Computed values

Crystal, Symmetry, Case, observed, Method, Remark, Result
MoN₂Zr, P-3m1, -, -, DFT-PBE, -, volume 11 Å³/atom
Mg₂N₂Sr, P4mm, -, -, SevenNet-l3i5 (machine-learned potential), -, volume 17 Å³/atom
SSe₆TeW₄, Cm, -, -, rev-vdW-DF2, -, volume 21 Å³/atom
rock-salt SbSc, -, -, -, DFT-PBEsol, without LO-TO splitting, highest zone-center phonon frequency 219 cm-1
Mn3FeGe4, R3, at 4 GPa, -, DFT-r2SCAN, -, density of states within about 0.2 eV of the Fermi level 0.432 states/eV per atom; spin polarisation near the Fermi level -12.18 %; largest spin moment on one atom 2.672 μB
half-Heusler BiLiMg, F-43m, -, -, revPBE, -, lowest optical phonon at the zone centre (negative if imaginary) 187.9 cm⁻¹
FeNi₆V, Fm-3m, -, -, DFT-PBEsol, -, density 8.879 g/cm³; mean distance to the nearest neighbour 2.476 Å; lattice constant a 7.002 Å; mean distance from the V site to its 12 nearest neighbours 2.476 Å
K4CuAlF8, C2/m, -1% biaxial strain in the (001) plane, -, DFT-PBEsol, -, "energy relative to the unstrained cell 1.141 meV/atom; mean in-plane stress, positive in tension -0.912 GPa"
BaO₆PbSrZr, F-43m, -, -, DFT-r2SCAN, -, density 6.858 g/cm³; mean distance to the nearest neighbour 2.262 Å; lattice constant a 8.434 Å; mean distance from the Pb site to its 6 nearest neighbours 2.144 Å
Br₆CsGe₂K, Pm, -3% uniaxial strain along [100], -, DFT-r2SCAN, -, volume 36 Å³/atom
Cu₂Sc, I4/mmm, at 10 GPa, -, PET-OMAD-S (machine-learned potential), -, lowest optical phonon at the zone centre (negative if imaginary) 192.0 cm⁻¹
AgCu₃O₂, Cmce, +1% uniaxial strain along [100], -, PBEsol0, -, calculated smallest direct gap 2.585 eV
NaO₃Sb, Cmcm, -, -, BLYP, -, mean electron effective mass 0.48 m_e
cubic LaAlO3, Pm-3m, -, "LaAlO3 (perovskite, R-3c): band gap = 5.6 eV", GW (G0W0@PBE), -, calculated smallest direct gap 4.761 eV
HfTiN2, P4/mmm, -, -, PET-OMat-S (machine-learned potential), -, lowest optical phonon at the zone centre (negative if imaginary) 196.2 cm⁻¹
Ag₂GePbS₄, Fmm2, -, -, DFT-PBEsol, -, density 5.571 g/cm³; mean distance to the nearest neighbour 2.376 Å